Calculated properties

4H-silicon carbide (space group P6₃mc, hexagonal), Mo_Si, on the quasi-cubic site of Si, net spin 2 μB at charge 0 and 3 μB at charge -1
functional: HSE06
remark: the spin is unsure
mass-weighted structural difference ΔQ = (Σ mi ΔR_i²)^½ between charge states 0 and -1: 0.62 amu^½ Å
maximum atomic displacement between charge states 0 and -1: 0.04 Å

gas-phase reaction Ge(OtBu)4 → Ge(OH)(OtBu)3 + Me2C=CH2
functional: transition-state theory on r2SCAN-D4//PBE0-D3(BJ)
remark: not checked against measurements
log10 of the high-pressure-limit unimolecular rate constant k∞ in s⁻¹ at 200 °C: -8.4
log10 of the high-pressure-limit unimolecular rate constant k∞ in s⁻¹ at 300 °C: -4.4
log10 of the high-pressure-limit unimolecular rate constant k∞ in s⁻¹ at 400 °C: -1.6